First-principles data

| Compound | Space group | Functional | Reflectance at a wavelength of 450 nm [%] | Reflectance at a wavelength of 550 nm [%] | Reflectance at a wavelength of 633 nm [%] | Reflectance at a wavelength of 650 nm [%] |
|---|---|---|---|---|---|---|
| Au2 La4 N1 | #64 | r²SCAN | 40 | 50 | 54 | 55 |
| Pd1 Sn3 Y2 | #8 | r²SCAN | 53 | 56 | 54 | 53 |